Computed values

* titanium nitride: WC DOS within ~0.4 eV of E_F 0.413 states/eV per atom
* V3MoSe2Te6 [P3m1], on the lattice of W3MoSe2Te6: hybrid DFT (HSE06) DOS within ~0.4 eV of E_F 0.226 states/eV per atom, electron spin polarization in an energy window around E_F -6.04 %, highest spin moment of any atom 1.454 μ_B
* inverse perovskite Sc3InN: optB88-vdW DOS within ~0.4 eV of E_F 0.484 states/eV per atom
* InVSe2 [P-6m2]: HISS DOS within ~0.4 eV of E_F 0.363 states/eV per atom
* Mg6Hf2ZrIn3 [#12], at 4 GPa: DFT (r2SCAN) DOS within ~0.4 eV of E_F 0.398 states/eV per atom
* Pd3CuAg2O6 [#10]: HISS DOS within ~0.4 eV of E_F 0.228 states/eV per atom
* Co2NiCu3Sn6 [R-3]: r²SCAN+rVV10 DOS within ~0.4 eV of E_F 0.520 states/eV per atom, ΔE_mix vs. P-3m1 NiCuSn2 and P-3m1 CoCuSn2 -0.630 meV per atom
* La6As2SbBi2P [#12]: hybrid DFT (HSE06) DOS within ~0.4 eV of E_F 0.113 states/eV per atom, ΔE_mix vs. C2/m La6As2SbBi3 and C2/m La6As2SbP3 11.92 meV per atom
* Ni5AuAg2 [#42]: HISS DOS within ~0.4 eV of E_F 0.209 states/eV per atom, electron spin polarization in an energy window around E_F 4.13 %, highest spin moment of any atom 1.019 μ_B
* L12 PtFe3: TPSS DOS within ~0.4 eV of E_F 1.067 states/eV per atom, electron spin polarization in an energy window around E_F -59.14 %, highest spin moment of any atom 2.748 μ_B; vs measured: ordered moment = 2.7 μB (ordered fcc, for Fe)
* WSTe [#216], at the lattice parameters of SnSTe: SCAN DOS within ~0.4 eV of E_F 0.818 states/eV per atom
* Sc6Lu2InS3 [#12]: hybrid DFT (HSE06) DOS within ~0.4 eV of E_F 0.769 states/eV per atom